First-principles data

Compound  System  Theory  Remark  Result
interstitial F at the Al-terminated θ-CuAl2(001)/Ta-terminated WC-type TaN(0001) coincidence interface  most stable interstitial site, one solute atom per 1.08 nm², matched at 3:15 surface cells, rotated by 15°, TaN strained by 0.1% and -3.7%  DFT-r2SCAN  not checked against measurements; an idealized interface, with no sites tried inside the TaN  interstitial segregation energy with respect to bulk CuAl2 (negative if segregation is exothermic) -0.66 eV
interstitial F at the coincidence interface of Al-terminated θ-CuAl2(001) with Ti(0001)  one solute atom per 1.08 nm², matched at 3:15 surface cells, rotated by 15°, Ti strained by 0.1% and -3.6%  DFT-PBEsol  not checked against measurements; an idealized interface, with no sites tried inside the Ti; the partner has distorted; may depend strongly on the coverage; the interface was relaxed in a higher electronic state  lowest segregation energy relative to an interstitial site in bulk CuAl2 (negative = favored) -0.57 eV